DFT results

When triclinic MgV$_2$O$_4$ (space group P1) is calculated with r2SCAN+U, the n-type DOS effective mass is 7.8 mₑ, the CB effective density of states at 300 K is 5.5e+20 cm⁻³, the E(next same-spin CB) − E(lowest CB) is 0.03 eV, the energy offset to the CBM of the other spin channel is 0.02 eV, the effective mass of a hole (m*$_h$) is 17 mₑ and the hole density-of-states effective mass is 8.7 mₑ.

We ran r2SCAN+rVV10 on orthorhombic RbFe$_2$Se$_3$ (space group Cmcm) and found that its magnetic moment is 0.0 μ_B/atom.

We ran DFT-r2SCAN on tetragonal Ti$_3$WNi$_2$ (space group P4/mmm) and found that its electric field gradient V$_{zz}$ at W is 26.2 ×10²¹ V/m², its electric field gradient asymmetry η at the tungsten nucleus is 0.00, its electric field gradient V$_{zz}$ at Ni is -1.80 ×10²¹ V/m², its electric field gradient asymmetry η at the nickel nucleus is 0.00, its abs(C$_Q$) for Ni is 7.07 MHz and its maximum nickel nuclear quadrupole resonance (NQR) frequency is 3.53 MHz.

When BaCa2Zn4 (space group Immm) is calculated with DFT-r2SCAN, the bulk elastic modulus is 32 GPa.